1. monoclinic Sr2AlGeAs [P2_1/m]: LAK computed E_gap 0.4 eV
2. trigonal Ti3IrRhIn3 [P3], cobalt replacing rhodium, 1/6 substitution: PBEsol substitution energy 0.9 eV